DFT results

According to harmonic transition-state theory on rev-vdW-DF2, Al–Cl bond cleavage in Al(acac)Cl* giving Al(acac)* + Cl* on RuAl(110) with Al/Ru termination (acac: acetylacetonate) (remark: this method missed its lab check on barriers) has a log₁₀ of the forward rate constant kf (s⁻¹) at 200 °C of 8.3, a log₁₀ of the forward rate constant kf (s⁻¹) at 300 °C of 9.6, a log₁₀ of the forward rate constant kf (s⁻¹) at 400 °C of 10.4 and a log10 of the reverse reaction rate per site in s⁻¹ at unit coverages and 300 °C of 12.4.
At the harmonic transition-state theory on RPBE//rev-vdW-DF2 level, the surface reaction SiH₂Cl₂_ad → SiHCl₂_ad + H_ad on Si-terminated CoSi₂(111) in the presence of 5.4 coadsorbed Co per nm² (1.12 nm² cell) (remark: an adsorbed state may be short-lived; it may split as it lands) shows a log₁₀ of the forward rate constant kf (s⁻¹) at 200 °C of 12.8, a log₁₀ of the forward rate constant kf (s⁻¹) at 300 °C of 12.8 and a log₁₀ of the forward rate constant kf (s⁻¹) at 400 °C of 12.8.
According to harmonic transition-state theory on optB88-vdW//rev-vdW-DF2, the reaction Ru(cymene)(chd)* → Ru(cyclo[C(CH(CH2)(CH3))CHCHC(CH3)CHCH])(chd)* + H* on Ru(10-15) precovered with 5.9 O per nm² (1.69 nm² cell, chd: 1,3-cyclohexadiene, cymene: p-cymene) (remark: the same calculation in rev-vdW-DF2 missed its lab check on clean surfaces' barriers; the layer rearranges into a higher form than its reference, and a lower one may exist; an adsorbate's ring lies on the surface, and has nearly left its metal; an adsorbed state may be short-lived; it may split as it lands; the search may have missed a lower arrangement of the layer; may be too fast, as any rise to the separated fragments isn't counted) has a log₁₀ of the forward rate constant kf (s⁻¹) at 200 °C of 6.4, a log₁₀ of the forward rate constant kf (s⁻¹) at 300 °C of 7.5 and a log₁₀ of the forward rate constant kf (s⁻¹) at 400 °C of 8.2.
At the harmonic transition-state theory on r²SCAN+rVV10//rev-vdW-DF2 level, IrF₆* + B* → IrF₅* + BF* on Ir(100) (remark: the same calculation in rev-vdW-DF2 missed its lab check on barriers) shows a log10 of the forward rate constant in s⁻¹ at 200 °C, per site at unit coverages of 4.5, a log10 of the forward rate constant in s⁻¹ at 300 °C, per site at unit coverages of 5.8, a log10 of the forward rate constant in s⁻¹ at 400 °C, per site at unit coverages of 6.7 and a log10 of the reverse reaction rate per site in s⁻¹ at unit coverages and 300 °C of -18.3.
At the harmonic transition-state theory on rev-vdW-DF2 level, the reaction SiHCl3* → SiCl3* + H* on Si-terminated C54-TiSi2(111) precovered with 3.7 N(CH3)2 per nm² (1.36 nm² cell) (remark: this method missed its lab check on clean surfaces' barriers; the barrier may be too high, as the path starts above the reactants' lowest state; the layer rearranges into a higher form than its reference, and a lower one may exist; DFT didn't follow the whole path; may be too fast, as any rise to the separated fragments isn't counted) shows a log₁₀ of the forward rate constant kf (s⁻¹) at 200 °C of 0.2, a log₁₀ of the forward rate constant kf (s⁻¹) at 300 °C of 2.2, a log₁₀ of the forward rate constant kf (s⁻¹) at 400 °C of 3.6 and a log10(reaction probability per collision from the gas) at 300 °C, site blocking by the layer ignored of -10.7.
At the harmonic transition-state theory on r²SCAN+rVV10//rev-vdW-DF2 level, the reaction Hf(MeCp)N* → HfN* + (MeCp)* on Hf/N-terminated HfN(100) (remark: the same calculation in rev-vdW-DF2 missed its lab check on barriers; DFT didn't follow the whole path) shows a log₁₀ of the forward rate constant kf (s⁻¹) at 200 °C of 0.9, a log₁₀ of the forward rate constant kf (s⁻¹) at 300 °C of 2.9, a log₁₀ of the forward rate constant kf (s⁻¹) at 400 °C of 4.3 and a log10 of the reverse reaction rate per site in s⁻¹ at unit coverages and 300 °C of 8.0.
At the harmonic transition-state theory on rev-vdW-DF2 level, the reaction Rh(acac)(cod)* → Rh(CH3C(O)CHC(CH2)O)(cod)* + H* on Rh(211) precovered with 7.9 O per nm² (1.78 nm² cell, acac: acetylacetonate, cod: 1,5-cyclooctadiene) (remark: this method missed its lab check on clean surfaces' barriers; the surface itself rearranges; may be too fast, as any rise to the separated fragments isn't counted) shows a log₁₀ of the forward rate constant kf (s⁻¹) at 200 °C of -0.7, a log₁₀ of the forward rate constant kf (s⁻¹) at 300 °C of 1.6 and a log₁₀ of the forward rate constant kf (s⁻¹) at 400 °C of 3.3.
At the harmonic transition-state theory on optB88-vdW//rev-vdW-DF2 level, the surface reaction AlI₃* + NiCl₂* ⟶ AlClI₃* + NiCl* on the Al-terminated NiAl(100) slab (remark: the same calculation in rev-vdW-DF2 missed its lab check on barriers; close to its periodic image, so may depend on the cell's size; further bonds break past the saddle) shows a log10 of the forward rate constant in s⁻¹ at 200 °C, per site at unit coverages of 7.3, a log10 of the forward rate constant in s⁻¹ at 300 °C, per site at unit coverages of 8.1 and a log10 of the forward rate constant in s⁻¹ at 400 °C, per site at unit coverages of 8.7.
According to harmonic transition-state theory on optB88-vdW//rev-vdW-DF2, the reaction Mo(CH2CHCH2)Cp(CO)2* → Mo(CH2CCH2)Cp(CO)2* + H* on Mo(321) precovered with 1.8 (Cp) per nm² (1.67 nm² cell) (remark: the same calculation in rev-vdW-DF2 missed its lab check on clean surfaces' barriers; an adsorbate's ring lies on the surface, and has nearly left its metal; it may split as it lands; may be too fast, as any rise to the separated fragments isn't counted) has a log₁₀ of the forward rate constant kf (s⁻¹) at 200 °C of 2.1, a log₁₀ of the forward rate constant kf (s⁻¹) at 300 °C of 4.2 and a log₁₀ of the forward rate constant kf (s⁻¹) at 400 °C of 5.6.
At the harmonic transition-state theory on rev-vdW-DF2 level, the reaction Co(cyclo[C(CHCH3)CHCHCHCH])(EtCp)* → Co(EtCp)* + cyclo[C(CHCH3)CHCHCHCH]* on Co(0001) (remark: this method missed its lab check on barriers; an adsorbate's ring lies on the surface, and has nearly left its metal) shows a log₁₀ of the forward rate constant kf (s⁻¹) at 200 °C of 1.9, a log₁₀ of the forward rate constant kf (s⁻¹) at 300 °C of 3.8 and a log₁₀ of the forward rate constant kf (s⁻¹) at 400 °C of 5.2.
According to harmonic transition-state theory on r²SCAN+rVV10//rev-vdW-DF2, the reaction Al(N(CH3)2)(CH3)* → Al(N(CH3)2)* + CH3* on Al-terminated D023-ZrAl3(110) (remark: the same calculation in rev-vdW-DF2 missed its lab check on barriers) has a log₁₀ of the forward rate constant kf (s⁻¹) at 200 °C of 3.7, a log₁₀ of the forward rate constant kf (s⁻¹) at 300 °C of 5.2, a log₁₀ of the forward rate constant kf (s⁻¹) at 400 °C of 6.2 and a log10 of the reverse reaction rate per site in s⁻¹ at unit coverages and 300 °C of 11.2.
According to harmonic transition-state theory on rev-vdW-DF2, the reaction Mo(C6H6)2(NH3)* → Mo(C6H6)(NH3)* + C6H6* on Mo/N-terminated β-Mo2N(001) (remark: this method missed its lab check on barriers; an adsorbate's ring lies on the surface, and has nearly left its metal) has a log₁₀ of the forward rate constant kf (s⁻¹) at 200 °C of 6.5, a log₁₀ of the forward rate constant kf (s⁻¹) at 300 °C of 7.8 and a log₁₀ of the forward rate constant kf (s⁻¹) at 400 °C of 8.7.
According to harmonic transition-state theory on r²SCAN+rVV10//rev-vdW-DF2, the reaction CH3C(O)O* → CH2C(O)O* + H* on Pt(111) (remark: the same calculation in rev-vdW-DF2 missed its lab check on barriers) has a log₁₀ of the forward rate constant kf (s⁻¹) at 200 °C of -0.7, a log₁₀ of the forward rate constant kf (s⁻¹) at 300 °C of 1.5, a log₁₀ of the forward rate constant kf (s⁻¹) at 400 °C of 3.1 and a log10 of the reverse reaction rate per site in s⁻¹ at unit coverages and 300 °C of 4.8.
At the harmonic transition-state theory on r²SCAN+rVV10//rev-vdW-DF2 level, the formation of SiH₃SiH₂SiH₂* and H* from Si₃H₈* on the Co/Si-terminated CoSi(100) slab with CO preadsorbed at a surface density of 3.4 nm⁻² (1.17 nm² cell) (remark: the same calculation in rev-vdW-DF2 missed its lab check on clean surfaces' barriers; it may split as it lands; the slab's lower magnetic state isn't used) shows a log₁₀ of the forward rate constant kf (s⁻¹) at 200 °C of 11.7, a log₁₀ of the forward rate constant kf (s⁻¹) at 300 °C of 12.1 and a log₁₀ of the forward rate constant kf (s⁻¹) at 400 °C of 12.4.
At the harmonic transition-state theory on r²SCAN+rVV10//rev-vdW-DF2 level, hydrogen transfer to the surface (NH₂* → NH* + H*) on tetragonal MoSi₂(112) with Si termination and an initial Si adatom density of 16.9 nm⁻² (1.24 nm² cell) (remark: the same calculation in rev-vdW-DF2 missed its lab check on clean surfaces' barriers; the surface itself rearranges; the layer rearranges into a lower form than its reference; the layer has a lower arrangement that the search missed; counts from the reactant's rearranged layer) shows a log₁₀ of the forward rate constant kf (s⁻¹) at 200 °C of 0.6, a log₁₀ of the forward rate constant kf (s⁻¹) at 300 °C of 2.7 and a log₁₀ of the forward rate constant kf (s⁻¹) at 400 °C of 4.2.
At the harmonic transition-state theory on optB88-vdW//rev-vdW-DF2 level, the RuO₄* → RuO₃* + O* reaction on N(CH₃)₂-precovered (4.1 N(CH₃)₂/nm²) RuSi(110) of CsCl type with Ru/Si termination (0.97 nm² cell) (remark: the same calculation in rev-vdW-DF2 missed its lab check on clean surfaces' barriers; the surface itself rearranges; the layer rearranges into a higher form than its reference, and a lower one may exist; an adsorbed state may be short-lived; only an estimate, as no saddle converged; may be too fast, as any rise to the separated fragments isn't counted) shows a log₁₀ of the forward rate constant kf (s⁻¹) at 200 °C of -1.9, a log₁₀ of the forward rate constant kf (s⁻¹) at 300 °C of 0.8 and a log₁₀ of the forward rate constant kf (s⁻¹) at 400 °C of 2.7.
At the harmonic transition-state theory on r²SCAN+rVV10//rev-vdW-DF2 level, AlCl₂F* → AlCl₂* + F* on the Al-terminated Ni₂Al₃(101̄1) surface (remark: the same calculation in rev-vdW-DF2 missed its lab check on barriers) shows a log₁₀ of the forward rate constant kf (s⁻¹) at 200 °C of 5.7, a log₁₀ of the forward rate constant kf (s⁻¹) at 300 °C of 7.0, a log₁₀ of the forward rate constant kf (s⁻¹) at 400 °C of 8.0, a log10 of the reverse reaction rate per site in s⁻¹ at unit coverages and 300 °C of 10.6 and a common logarithm of the reaction probability per molecule striking the surface from the gas at 300 °C of 0.0.
According to harmonic transition-state theory on RPBE//rev-vdW-DF2, SiH₃Cl(ads) → SiH₃(ads) + Cl(ads) on Me-amd-precovered (1.9 nm⁻²) Ni/Si-terminated NiSi(111) (1.54 nm² cell, Me-amd: N,N'-dimethylacetamidinate) (remark: an adsorbed state may be short-lived; the saddle has no imaginary mode on a rigid slab; the layer rearranges into a higher form than its reference, and a lower one may exist; the search may have missed a lower arrangement of the layer; a lower path, on which other bonds change too, may exist; the barrier may be too low, as DFT didn't follow the whole path; getting through the layer probably has a higher barrier) has a log₁₀ of the forward rate constant kf (s⁻¹) at 200 °C of 5.2, a log₁₀ of the forward rate constant kf (s⁻¹) at 300 °C of 6.2 and a log₁₀ of the forward rate constant kf (s⁻¹) at 400 °C of 7.0.
At the harmonic transition-state theory on RPBE//rev-vdW-DF2 level, the reaction RhCl(CO)* → RhCl* + CO* on Si-terminated MnP-type RhSi(011) (axes b < a < c) precovered with 3.8 Cl per nm² (1.58 nm² cell) (remark: the barrier may be too high, as the path starts above the reactants' lowest state; the saddle has no imaginary mode on a rigid slab) shows a log₁₀ of the forward rate constant kf (s⁻¹) at 200 °C of 1.1, a log₁₀ of the forward rate constant kf (s⁻¹) at 300 °C of 3.1, a log₁₀ of the forward rate constant kf (s⁻¹) at 400 °C of 4.5 and a log10 of the reverse reaction rate per site in s⁻¹ at unit coverages and 300 °C of 6.5.